First-principles data

AlN(0001) surface with three F atoms per four surface Al atoms, surface Al atom (bonded to 3 N and F; 1.8 Å below the adsorbate-free surface's top heavy atom) beside intact adsorbed pyridine, at a coverage of 1.00/nm² by PBEsol ΔSCF on r2SCAN+rVV10 geometries (remark: its lab check passed, but had no case like this; the slab has an unscreened polarization field; the slab's own field lowers the top's lines by roughly 0.55 eV against the substrate's; its calibration, in a metal, may not carry over; a bond of the surface opens) → Al 2p3/2 core ionization energy (relative to the vacuum level of the surface with no adsorbate, calibrated using one experimental peak) 80.60 eV
initially bare α-Al2O3(1-102), after replacing 6.6 O per nm² by 2 Br each, removal of one surface atom as AlBr3(g), 1.22 nm² cell by HSE06//r2SCAN+rVV10 (remark: not checked against measurements; a rebuilt layer, which a real surface needn't reach; an upper bound) → removal energy at the easiest site found, with any ligands taken from the surface 0.31 eV
GaAs, defect pair of a boron substitutional on gallium and a tellurium substitutional on arsenic, charge +1, C3v symmetry, local vibrational mode: the highest of 2, 2-fold degenerate by r²SCAN → harmonic wavenumber 521 cm^-1, harmonic frequency calculated in the 64-atom host supercell with one k-point 537 cm^-1, harmonic LVM frequency for ¹⁰B instead of ¹¹B at the defect B site 545 cm^-1
second transition state for cleavage of the Si–O bond in the SiGe cluster model Si(GeH3)3-OH by HF2⁻ in water, 3 further explicit waters, etchant at 1 mol/L, associative path; at this point: Si-O breaks and H transfer by B3LYP-D4/C-PCM → silicon–oxygen separation along the bond to the leaving group 2.001 Å, imaginary frequency magnitude 123 cm^-1